formula & symmetry & functional & result \\
\hline
Y$_{15}$C$_{19}$ & P4/mnc, no. 128 & r2SCAN meta-GGA & surface energy of the most stable facet and termination 1.05 J/m²; Φ (lowest-energy face, lowest-energy termination) 2.75 eV \\
Ti$_8$C$_4$N$_3$ & C2/m, no. 12 & r2SCAN meta-GGA & surface energy of the most stable facet and termination 1.70 J/m²; Φ (lowest-energy face, lowest-energy termination) 3.32 eV \\
Sc3MgCd4 & Im-3m & r2SCAN meta-GGA & surface energy of the most stable facet and termination 0.95 J/m² \\
Y$_5$SnSe$_4$ & I4/m, no. 87 & r²SCAN+rVV10 & surface energy of the most stable facet and termination 0.71 J/m²; Φ (lowest-energy face, lowest-energy termination) 2.97 eV \\